Computed values

## rutile GeO2, +0.8% uniaxial strain parallel to [110]
revM11 results
theoretical band-gap energy: 9.62 eV
lab value: unstrained GeO2 (rutile, P42/mnm): band gap = 4.68 eV

## W2B [I4/mcm]
hybrid DFT (HSE06) results
formation energy per atom: -0.27 eV atom⁻¹
lab value: formation enthalpy = -65.3 kJ/mol (tetragonal C16 CuAl2-type, 298 K)

## Mg2Zn3STe4 [R3m]
DFT (PBEsol) results
mean atomic volume: 28.0 Å3/atom

## HfNbCr4 [F-43m]
hybrid DFT (HSE06) results
formation energy per atom: 0.66 eV atom⁻¹